Calculated properties

crystal; symmetry; system; theory; remark; result
rhombohedral CrGeS₂; R3̄m, #166; -; MACE-MPA-0 (machine-learned potential); not the ground state; "elastic constant C44 17.65 GPa; Poisson's ratio (Hill average) 0.304; longitudinal speed of sound in a polycrystal 3.994 km/s; transverse speed of sound in a polycrystal 2.119 km/s; elastic Debye temperature 265.4 K"
rhombohedral BrSi₂; R3̄m, #166; -; HSE06; -; computed smallest direct gap 2.317 eV
monoclinic I₄In₂Sr; C2/m, #12; at a pressure of 4 GPa; HSE06; -; computed band gap 2.14 eV
trigonal AlGa₄P₆Sc; P3m1, #156; -; HSE06; -; computed band gap 1.72 eV
tetragonal CoRe₂Zn; P4mm, #99; at the lattice parameters of Mn₂CoZn; PBEsol; -; lowest optical phonon at the zone centre (negative if imaginary) 184.7 cm⁻¹
tetragonal Ag₂HgLaSi; I4mm, #107; -; r2SCAN; -; lowest optical phonon at the zone centre (negative if imaginary) 44.30 cm⁻¹
trigonal AgCl₆CsSn; P312, #149; -; LDA; -; bulk modulus 19 GPa
Au5Sn; R32; -; PET-OMAD-S (machine-learned potential); without LO-TO splitting; top optical phonon 132 cm⁻¹